DFT results

| Crystal | Case | Method | Remark | IR intensity per cell with the field normal to the surface [km/mol] |
|---|---|---|---|---|
| a-SiO2 terminated by OH at an areal density of 4.1 nm⁻² | band of the O-H stretch of OH bonded to Si (2 modes per cell) at the reacting site before the step O-H* + SiMe3(NC4H8) → O-SiMe2(NC4H8)* + CH4, 1.5 nm² per periodic cell | GGA-PBEsol | not checked against measurements; one small patch, and a learned potential made the glass | 120 |